Calculated properties

CaY2HfP4 (#10), Sc(Hf), site fraction 1/4
functional: r²SCAN
DOS within ~0.4 eV of EF: 0.184 states/eV per atom

SrAg5Se4 (Immm), neutral Ag vacancy (4-fold site), 30-atom cell
functional: vdW-DF3-opt2
DOS within ~0.4 eV of EF: 0.430 states/eV per atom